First-principles data

| crystal | system | theory | displacement of surface sodium atoms away from the middle of the slab [angstrom] |
|---|---|---|---|
| Na3As-type Na3P (10-11) | terminated by Na over 2 Na | r2SCAN | -0.33 |